Computed values

amorphous InGaZnO4, O atom (bonded to 1 In, 1 Ga and 2 Zn; 3.80 Å from the defect) at interstitial H (charge -1; as a hydroxyl; nearest metals Ga at 2.3 Å, Ga at 2.4 Å, Zn at 2.4 Å, In at 2.6 Å and Zn at 2.7 Å) by HSE06 on r2SCAN geometries (remark: such values missed their lab check; a learned potential made the glass; it may ionize in a larger cell; metals trap two of the electrons, and in HSE06 such forms are almost never as stable as charge +1; includes a lasting rearrangement of the glass; the sign means little, as η is near 1) → ¹⁷O quadrupole coupling C_Q (eQV_zz/h) 2.37 MHz